Calculated properties

According to DFT-r2SCAN, Mg3PdGa12 (space group P4/mmm) has a cell volume per atom of 17.3 Å3/atom.
At the DFT-r2SCAN level, BiRh₂Sb (space group P6̄m2) shows a cell volume per atom of 20.1 Å3/atom.
According to DFT-r2SCAN, Pd₃Sr₂Ge₄Si (space group P4̄m2) has a mean Bader atomic volume of strontium of 18.1 Å3, a mean Bader atomic volume of palladium of 21.5 Å3, a mean Bader atomic volume of germanium of 19.3 Å3 and a mean Bader atomic volume of silicon of 19.7 Å3.
According to DFT-r2SCAN, MnCrNbTa (space group P4mm) has a compression modulus of 218 GPa.
According to r2SCAN+rVV10, La6Sn2AsTe3 (space group C2/m) has a mean Bader atomic volume of lanthanum of 24.7 Å3, a mean Bader atomic volume of tin of 44.0 Å3, a mean Bader atomic volume of arsenic of 37.8 Å3 and a mean Bader atomic volume of tellurium of 44.0 Å3.
At the r2SCAN shifted to the HSE06 gap level, ScSe₂ (space group C2/m) shows a nb(589 nm) of 3.15, an index of refraction at 589 nm for light polarized 33° from the c-axis of 3.27 and a refractive index at 589 nm in a direction 28° from the a axis of 4.06.
At the DFT-r2SCAN level, Gd3NiAlS7 (space group P63) shows an electron DOS effective mass of 5.6 m₀, an effective DOS Nc (T = 300 K) of 3.3e+20 cm⁻³, an energy of the next same-spin conduction band above the lowest conduction band of 0.00 eV, a hole mass of 3.8 m₀, a hole density-of-states effective mass of 4.1 m₀ and an effective density of states in the valence band at 300 K of 2.1e+20 cm⁻³.
At the r2SCAN+rVV10 shifted to the HSE06 gap level, Np₃URb₃Se₈ (space group R3̄m) shows an ordinary-ray index of refraction at a wavelength of 589 nm of 2.82 and a refractive index nc at 589 nm of 2.17.
According to DFT-r2SCAN, Au₃PdLa₄ (space group Pmm2) has a density of states at the Fermi level of 0.81 per eV per atom.
According to DFT-r2SCAN, GaAgNi₂ (space group P4/mmm) has a mean Bader atomic volume of nickel of 11.9 Å3, a mean Bader atomic volume of silver of 15.1 Å3 and a mean Bader atomic volume of gallium of 12.3 Å3.
According to DFT-r2SCAN, β-Rh₂O₃ has a formation energy of -0.89 eV per atom. In the lab, Rh2O3 (phase not stated) shows a formation enthalpy of -0.794 eV/atom (298 K).
At the r2SCAN+rVV10 level, C₆H₁₆Cl₄N₄Pt (space group P2₁/c) shows a me* of 12.00 m₀.